DFT results

MgCd₂S₂Se(112̄0) slab (P3m1), 4.2 Å film | HSE06@PBE | electron affinity: 3.5 eV
ZrSiO₄, (001) film, about 13 Å thick, with S for the outermost O | DFT (PBE) | electron affinity: 4.5 eV
β-Ge₃N₄ | DFT-LDA | computed widest gap near the Fermi level: 2.154 eV | computed gap between filled and empty levels: 2.154 eV
quartz-type GeO₂(0001) slab, 7.7 Å film | HSE06@PBE | electron affinity: 5.4 eV
Ti₂PtNiSi₂(100) slab (Pmn2₁), 5.6 Å film | DFT (r2SCAN) | computed band gap: 0.0 eV
ordered In₀.₅Al₀.₂₅Ga₀.₂₅S₀.₅Se₀.₅ (Pm) | HSE06+D3(BJ) (remark: doubtful: it includes the strain energy of another functional's geometry) | energy of mixing from InGaSSe and InAlSSe in the Pm structure: -10.51 meV/atom
ordered W₀.₅Mo₀.₅Te₂ (Pmma), sheet, 1 layer | HSE06@PBE | ionization energy: 4.9 eV
In2Ga2P3As (R3m), (11-20) surface, 6.1 Å film | DFT (PBE) | ionization energy: 5.2 eV
TiSiN₂O (Cc), neutral vacant Si site, 30-atom cell, from the pure elements | DFT-LDA (remark: doubtful: it includes the strain energy of another functional's geometry) | formation energy: 10.4 eV
In₂GaP₃ (Imm2) | DFT (r2SCAN) | lattice constant a: 4.057 Å | lattice constant b: 12.19 Å | lattice constant c: 5.767 Å | density: 4.566 g/cm³ | mean distance to the nearest neighbour: 2.428 Å | shortest distance between two atoms: 2.361 Å
Sb₂AsS₂(110) slab (C2/m), 3.7 Å film | revPBE+D3(BJ) (remark: doubtful: it includes the strain energy of another functional's geometry) | surface energy: 0.8 J/m2
rock-salt BaTe(110) slab, 7.5 Å film | hybrid DFT (HSE06) | electron affinity: 2.5 eV; vs lab value: BaTe (cubic, Fm-3m): electron affinity = 1.43 eV (298 K)
Si₄GeC₃ (P4̄3m), neutral vacant C site, 32-atom cell, from the pure elements | DFT (PBE) | formation energy: -0.8 eV
ordered ZrS₁.₅Te₀.₅ (P3m1), neutral vacant Zr site (3-fold site), 24-atom cell | DFT-LDA (remark: doubtful) | density of states within about 0.4 eV of the Fermi level: 0.248 states/eV per atom
ordered Al₀.₅Ga₀.₅P (P4̄m2), neutral P antisite on the Ga site, 32-atom cell | DFT (PBE) | mean outward shift of the defect site's first shell of neighbours: 0.039 Å | largest shift of a host atom: 0.039 Å
NaYAgIn(110) slab (P4mm), 10.3 Å film | DFT-LDA | density of states within about 0.2 eV of the Fermi level: 0.634 states/eV per atom
ordered Cd₀.₈Zn₀.₂Te (Imm2) | MACE-MPA-0 (machine-learned potential) | bulk modulus: 36 GPa
Hf2ZrSe4Te2 (P3m1), I substituting for Se (site 4 of 4), 1 in 16 | rev-vdW-DF2 | density of states within about 0.4 eV of the Fermi level: 0.294 states/eV per atom
Hf₆CN₅(100) slab (C2/m), 6.8 Å film | AM05 | density of states within about 0.2 eV of the Fermi level: 0.263 states/eV per atom
RuWO₅ (Amm2) | PET-OMAD-S (machine-learned potential) | shear modulus (Hill average): 88.27 GPa | Young's modulus (Hill average): 231.9 GPa
2H-SiC (P63mc), neutral Si vacancy, 36-atom cell, C-rich | DFT (PBE) (remark: doubtful: it includes the strain energy of another functional's geometry) | formation energy: 7.0 eV
orthorhombic FeB₄(001) slab, 9.0 Å film | DFT (r2SCAN) (remark: doubtful: it includes the strain energy of another functional's geometry) | surface energy: 2.6 J/m2
tetragonal perovskite PbTiO₃, Sb dopant on a Ti site, under +2% of biaxial strain in the (001) plane, 1 in 8 | DFT (r2SCAN) (remark: doubtful) | net spin moment of the cell: 0.000 μB | largest spin moment on one atom: 0.000 μB
ordered Zr₀.₅Ti₀.₅AsBr (P2/m), sheet, 2 layers | DFT-LDA (remark: doubtful: the k-mesh, or the interpolation on it, may be too coarse) | density of states within about 0.2 eV of the Fermi level: 0.368 states/eV per atom
BaPd₂CTe (Pmm2), neutral vacant C site, 30-atom cell, from the pure elements | DFT (PBEsol) | formation energy: -1.9 eV
Sn3SSe5 (Cm), sheet, 1 layer | DFT-LDA (remark: doubtful) | mean electron effective mass: 0.30 m_e
antiperovskite MgCNi₃, neutral vacant Mg site, 35-atom cell | DFT (r2SCAN) | net spin moment of the cell: 6.018 μB | largest spin moment on one atom: 0.288 μB
ordered Mg₀.₅Cd₀.₅SnO₃ (R3) | DFT (PBEsol) | formation energy: -1.9 eV/atom
Li₂Ga(010) slab (Cmcm), 9.4 Å film | SCAN (remark: doubtful) | density of states within about 0.2 eV of the Fermi level: 0.432 states/eV per atom
HfTiGe2Si2 (F222), (110) surface, 4.4 Å film | DFT (PBEsol) | work function: 4.3 eV
Ga3Al4As7 (Cm) | DFT (PBE) | lattice constant a: 7.042 Å | lattice constant b: 4.065 Å | lattice constant c: 23.34 Å
ordered Hf₀.₅Ti₀.₅O₂(010) slab (P2₁2₁2), 10.1 Å film | MACE-MPA-0 (machine-learned potential) | surface energy: 1.0 J/m2